Computed values

Formula; Space group; System; Functional; RPA-corrected E_f(V_Ni) [eV]
half-Heusler TbNiSb; F-43m; neutral Ni vacancy; r2SCAN with the RPA's correction; 0.52
L12 Ni3Pt; Pm-3m; V_{Ni}^0; r2SCAN with the RPA's correction; 1.34